CoCu7Pd [Imm2] / GGA-PBEsol / mean nearest-neighbour (NN) distance of copper for a coordination number of 12: 2.544 Å
TiTaPt$_{2}$AlCu$_{3}$ [Pmm2, No. 25] / r2SCAN meta-GGA / mean nearest-neighbour (NN) distance of copper for a coordination number of 12: 2.723 Å
Cu$_{3}$Pd$_{3}$Au$_{6}$In$_{4}$ [Fmmm, No. 69] / r2SCAN meta-GGA / mean nearest-neighbour (NN) distance of copper for a coordination number of 12: 2.859 Å
Mn4CoCu3Zn8 [Fmmm] / GGA-PBEsol / mean nearest-neighbour (NN) distance of copper for a coordination number of 12: 2.604 Å